Computed values

1. m-hafnium oxide, Cd-on-Hf substitution (CdHf), total magnetic moment 1 μB for q = +1 and 0 μB for q = 0: r²SCAN (remark: the same atoms are lower as another defect; such energies were too low in their lab check) Eem^vert (e⁻ capture, initial q = +1) 3.62 eV
2. β-silicon nitride, Fe interstitial defect (Fe_i), net spin moment: 2 μB for charge 0, 3 μB for charge -1, metastable defect configuration for charge 0: DD-r²SCAN (remark: a lower electronic state was found; such values missed their lab check) Eem^vert (e⁻ capture, initial q = 0) 2.71 eV, vertical optical ionization energy, electron to the conduction band, initial charge state -1 4.72 eV, Eem^vert (h⁺ capture, initial q = -1) 2.23 eV, vertical photoionisation energy for hole release from charge state 0 4.24 eV